compound & system & method & remark & IAO partial charge on Si in the ground state [e] \\
\hline
Si(111)–SiO$_{2}$ interface & Si atom (bonded to 3 O at 1.63 to 1.64 Å and 1 Si at 2.38 Å; 1.4 Å from the defect's centre; 2.4 Å into the amorphous SiO2 from the interface) at an O vacancy (charge 0; 2.2 Å into the amorphous SiO2 from the interface) in a stack & hybrid DFT (HSE06) & one small model of the interface & 1.38 \\